Simulation summary

crystal	symmetry	case	method	average DOS within approximately ±0.4 eV of the Fermi level [states/eV per atom]
Ti2ZnN	P63/mmc	Au substituting for Ti, 6.25% Au	DFT-r2SCAN	0.489
Ta2Sn	I4/mmm	Ti substituting for Ta, 1 in 18	r2SCAN+SOC	0.446